DFT results

DFT-r2SCAN predicts that Ba4Cu3TiO9 [Pm-3n, No. 223] has a splitting between the top valence band and the next same-spin band of 0.00 eV.

r²SCAN+rVV10 predicts that 3R-tantalum diselenide has a splitting between the top valence band and the next same-spin band of 0.13 eV.

r²SCAN+U predicts that LiCo2F6 [P42nm] has a splitting between the top valence band and the next same-spin band of 0.10 eV.

r²SCAN+U predicts that FrMgFeF6 [Imma, No. 74] has a splitting between the top valence band and the next same-spin band of 0.32 eV.